[r²SCAN-D4/SMD//B3LYP-D4 with no outer waters] solution equilibrium [Al(H₂O)₆]^3+ + C₉H₆NO^- <=> [Al(C₉H₆NO)(H₂O)₄]^2+ + 2 H₂O with water as the solvent, ligand, in any protonation state: 8-hydroxyquinolinate (remark: the same calculation in ωB97M-V/SMD missed its lab check; the method's mean absolute error on like measurements is 10.1 log units): log K for binding at 25 °C = 23.1